With BEEF-vdW, on RPBE's structures, we obtain for the (0001) face of ZrCl in R-3m, #166 (slab: large) an adsorption energy ΔE_ads of OOH calculated with the BEEF-vdW functional of 4.81 eV.
Calculations on the (102) face of CdGa2SnAs4 in I-42m, #121 with BEEF-vdW, on RPBE's structures yield an adsorption energy ΔE_ads of OOH calculated with the BEEF-vdW functional of 3.35 eV and a BEEF-vdW adsorption energy of OH relative to that of OOH of -3.26 eV.
With BEEF-vdW, on RPBE's structures, we obtain for the (100) face of MnPdTe4 in C2/m, #12 an adsorption energy ΔE_ads of OOH calculated with the BEEF-vdW functional of 4.59 eV.